Within vdW-DF, cubic BaIBr in F-43m is found to have a highest Γ-point phonon frequency of the simulation cell of 106.3 cm-1 and an enthalpy of mixing ΔH_mix from the Fm-3m end members BaI2 and BaBr2 of 30.68 meV/atom.
monoclinic ZrNa2K2S3Se in Cm was studied in r2SCAN, where its highest Γ-point phonon frequency of the simulation cell equals 380.5 cm-1.
trigonal copper rhodium sulfide (CuRhS2) in P-3m1 was studied in r2SCAN, where its highest Γ-point phonon frequency of the simulation cell equals 331.9 cm-1.
Within r2SCAN, monoclinic sodium lanthanum bismuth sulfide (Na2LaBiS4) in P2/m is found to have a highest Γ-point phonon frequency of the simulation cell of 264.5 cm-1.
Within HSE06, tetragonal manganese zinc telluride (MnZn3Te4) in P-42m (-1.6% biaxial strain in the (110) plane) is found to have a highest Γ-point phonon frequency of the simulation cell of 212.5 cm-1, a highest spin magnetic moment among all atomic sites of 4.582 μB, an E_strain of 3.961 meV/atom and an avg. in-plane stress (+ = tension) of -1.334 GPa.
monoclinic AlGa2AsS3 in Cm was studied in HSE06, where its highest Γ-point phonon frequency of the simulation cell equals 507.6 cm-1.
Within r2SCAN, orthorhombic cadmium mercury telluride (CdHg2Te3) in Cmc21 is found to have a highest Γ-point phonon frequency of the simulation cell of 145.9 cm-1 and an enthalpy of mixing ΔH_mix from the P63mc end members CdTe and HgTe of 4.289 meV/atom.
Within WC, Ba3As2 in P-3m1 is found to have a highest Γ-point phonon frequency of the simulation cell of 139.0 cm-1.
orthorhombic Zr-Pd-Al compound ZrPd2Al in Immm was studied in PET-OMAD-S (machine-learned potential), where its highest Γ-point phonon frequency of the simulation cell equals 258.5 cm-1.
monoclinic InRb2CsBrCl3 in Pm was studied in r2SCAN, where its highest Γ-point phonon frequency of the simulation cell equals 144.6 cm-1.
Within PBEsol, monoclinic Pb6Se2S3 in C2 is found to have a highest Γ-point phonon frequency of the simulation cell of 207.3 cm-1 and an enthalpy of mixing ΔH_mix from the C2/m end members Pb6S5 and Pb6Se5 of 6.028 meV/atom.
Within PBEsol, orthorhombic zinc mercury selenide (Zn3HgSe4) in Amm2 is found to have a highest Γ-point phonon frequency of the simulation cell of 223.1 cm-1 and an enthalpy of mixing ΔH_mix from the P42/mnm end members HgSe and ZnSe of 19.08 meV/atom.
Within AM05, cubic calcium aluminum niobium oxide (Ca2AlNbO6) in Fm-3m is found to have a highest Γ-point phonon frequency of the simulation cell of 888.5 cm-1, a Voigt-Reuss-Hill Poisson ratio ν_VRH of 0.255, a longitudinal sound velocity v_l (polycrystalline) of 8.623 km/s, a polycrystalline transverse sound velocity of 4.948 km/s and a θ_D from elastic constants of 730.2 K.
Within r²SCAN+D3(BJ), tetragonal InNaCs2Br5Cl in I4mm is found to have a highest Γ-point phonon frequency of the simulation cell of 250.9 cm-1 and an enthalpy of mixing ΔH_mix from the Fm-3m end members Cs2NaInCl6 and Cs2NaInBr6 of 2.265 meV/atom.
Within r²SCAN+D3(BJ), tetragonal RbCsN3I in P4212 is found to have a highest Γ-point phonon frequency of the simulation cell of 2118 cm-1 and an enthalpy of mixing ΔH_mix from the P4/mbm end members Rb2N3I and Cs2N3I of 7.355 meV/atom.
tetragonal Li2NaBrI2 in I4/mmm was studied in PBEsol, where its highest Γ-point phonon frequency of the simulation cell equals 179.1 cm-1.
Within WC, trigonal lithium silver aluminum telluride (LiAg2Al3Te6) in P31m is found to have a highest Γ-point phonon frequency of the simulation cell of 339.5 cm-1 and an enthalpy of mixing ΔH_mix from the P3m1 end members AgAlTe2 and LiAlTe2 of -2.38 meV/atom.
orthorhombic ScLaO3 in Pnma was studied in PET-OMAD-S+D3(BJ) (machine-learned potential), where its highest Γ-point phonon frequency of the simulation cell equals 639.8 cm-1.
tetragonal K-Ca-Cd-Bi compound K2CaCdBi2 in P-4m2 was studied in r2SCAN, where its highest Γ-point phonon frequency of the simulation cell equals 193.8 cm-1.
MgSb2 in I4122 was studied in HSE06, where its highest Γ-point phonon frequency of the simulation cell equals 246.8 cm-1.
Within PBEsol, Ca2SeS in R-3m is found to have a highest Γ-point phonon frequency of the simulation cell of 265.5 cm-1.
Within rVV10, Nb2O5 in Pmmn is found to have a highest Γ-point phonon frequency of the simulation cell of 939.9 cm-1.
Within r2SCAN, MnReAl10 in Imm2 is found to have a highest Γ-point phonon frequency of the simulation cell of 450.8 cm-1 and an enthalpy of mixing ΔH_mix from the P-62m end members MnAl5 and ReAl5 of 4.270 meV/atom.
orthorhombic Rb3KBrCl3F4 in Amm2 was studied in r2SCAN, where its highest Γ-point phonon frequency of the simulation cell equals 416.4 cm-1 and its enthalpy of mixing ΔH_mix from the Amm2 end members KRb3Cl4F4 and KRb3Br4F4 equals -0.502 meV/atom.
tetragonal magnesium manganese oxide (MgMnO2) in P4/mmm was studied in HSE06 (remark: not the ground state), where its highest Γ-point phonon frequency of the simulation cell equals 579.2 cm-1 and its highest spin magnetic moment among all atomic sites equals 4.420 μB.
Within r2SCAN, tetragonal GaHgZnKSe4 in I-4 is found to have a highest Γ-point phonon frequency of the simulation cell of 228.8 cm-1.
Within r2SCAN, monoclinic yttrium scandium copper oxide (Y2ScCu3O6) in C2/m is found to have a highest Γ-point phonon frequency of the simulation cell of 687.3 cm-1 and an enthalpy of mixing ΔH_mix from the R-3m end members ScCuO2 and YCuO2 of 11.88 meV/atom.
cubic copper zinc oxide (Cu3ZnO4) in P-43m was studied in r2SCAN, where its highest Γ-point phonon frequency of the simulation cell equals 483.4 cm-1 and its Voigt-Reuss-Hill Poisson ratio ν_VRH equals 0.431.
cubic HfCa6Se2S6 in Fm-3m was studied in PBEsol, where its highest Γ-point phonon frequency of the simulation cell equals 299.8 cm-1, its enthalpy of mixing ΔH_mix from the Fm-3m end members Ca6HfS8 and Ca6HfSe8 equals 13.39 meV/atom, its Voigt-Reuss-Hill Poisson ratio ν_VRH equals 0.228, its longitudinal sound velocity v_l (polycrystalline) equals 5.281 km/s, its polycrystalline transverse sound velocity equals 3.135 km/s and its θ_D from elastic constants equals 357.3 K.
Within PBEsol, cubic MnSrBaTeO6 in F-43m (remark: not the ground state; doubtful: the k-mesh, or the interpolation on it, may be too coarse) is found to have a highest Γ-point phonon frequency of the simulation cell of 558.5 cm-1.
Ca3In6BiSb2 in C2/m was studied in r2SCAN (remark: doubtful: the k-mesh, or the interpolation on it, may be too coarse), where its highest Γ-point phonon frequency of the simulation cell equals 177.9 cm-1.
monoclinic lanthanum scandium oxide (La4Sc2O9) in Cm was studied in PET-MAD-S 1.6 (machine-learned potential), where its highest Γ-point phonon frequency of the simulation cell equals 609.7 cm-1.